DFT results

2-atom palladium cluster adsorbed on θ-TaN(0001) whose next N sites are all filled by NH, lowest in energy among the flat-lying isomers by PBEsol (remark: the flat form may be barely stable, or a saddle; an idealized termination; the flat form isn't level) → smallest Pd-Pd separation within the cluster 2.52 Å, shortest bond length to surface H 1.78 Å, cluster charge by Bader (QTAIM) partitioning -0.14 e, total Hirshfeld spin moment of the cluster 0.0 μ_B, cluster/support interaction energy with the isolated cluster kept at its adsorbed geometry (positive for attraction) 1.95 eV